Simulation summary

Crystal & Symmetry & Case & Functional & IP [eV] \\
\hline
cubic antiperovskite Sr$_{3}$BiN(100) surface & - & top layer half a plane of Sr$_{2}$N, then SrBi, from the bulk band edges & HSE06 & 2.17 \\
La$_{11}$Y$_{5}$O$_{24}$(001) surface & C2 & top layer LaO$_{2}$, then Y$_{2}$O$_{2}$, LaO$_{2}$ and LaO$_{2}$, from the bulk band edges & HSE06 & 5.44 \\